Calculated properties

Within HSE06, the (100) facet of K2NaSbO4 (space group I-4, No. 82) (9.2 Å film) is found to have a computed band-gap energy of 4.31 eV. A neutral carbon-on-silicon antisite (site 1 of 3) in TiSi5C6 (space group R3, No. 146) (48-atom cell) was studied in r2SCAN+rVV10, where its computed widest DOS gap near the Fermi level EF equals 1.930 eV and its computed highest occupied to lowest unoccupied eigenvalue gap equals 1.930 eV. A (100) slab of CaMg2Cu4 (about 13 Å thick (on the ordered crystal's own axes), with Co for the outermost Cu) was studied in r²SCAN, where its mean density of states in a window of roughly ±0.2 eV centred on EF equals 0.541 states/eV per atom, its spin polarization near the Fermi level equals -28.23 % and its max. atomic spin moment ms equals 1.937 μ_B. SrLa2 (space group I4/mmm, No. 139) was studied in MACE-MPA-0 (machine-learned potential), where its bulk modulus equals 23 GPa.